Simulation summary

crystal & symmetry & case & method & result \\
\hline
Al₆Ge & Cmcm & - & r²SCAN & cell volume per atom 18 Å3/atom \\
Mg2NbN3 & Imm2 & (130) surface & r²SCAN & specific surface energy 1.2 J m⁻² \\
MoTcP₂ & P6̄m2 & - & r²SCAN & formation energy from the elements -0.6 eV/atom \\
NiScRhO₅ & Pbam & - & r2SCAN+U & cell volume per atom 10 Å3/atom \\
Ca₂TaWO₆ & P2₁/c & - & r²SCAN & rigidity modulus 82 GPa; elastic modulus 213 GPa \\
Sc₂HfSi₃O₁₁ & Pn3̄ & - & r²SCAN & cell volume per atom 9 Å3/atom \\
chalcopyrite zinc tin nitride & I4̄2d & - & r2SCAN+rVV10 & formation energy from the elements -0.1 eV/atom \\
CaPdO₃ & Cmcm & - & r²SCAN & formation energy from the elements -1.7 eV/atom \\